Simulation summary

Calculations on cubic Y3Au3Sb4 (I-43d, no. 220) (T = 300 K) with r²SCAN yield a third-order force as a percentage of the second-order force for classical thermal displacements of 20, a percentage contribution of four-phonon processes to the scattering of heat-carrying phonons of 5 and a percentage contribution of tunneling to thermal conductivity of 10.